{"compound": "(1 0 0) Sr8Ag surface", "space_group": "I4/mmm", "system": "thickness t = 13.7 Å", "method": "r2SCAN+SOC", "electron work function [eV]": 2.58}